First-principles data

| Formula | Space group | Method | Result |
|---|---|---|---|
| monoclinic Mg2Sc2Te5 | Cm | r²SCAN+rVV10 | cohesion energy 3.96 eV/atom |
| Be3Bi2P4 | P-1 | r²SCAN+rVV10 | cohesion energy 3.67 eV/atom; Fermi-level density of states 0.048 per eV per atom |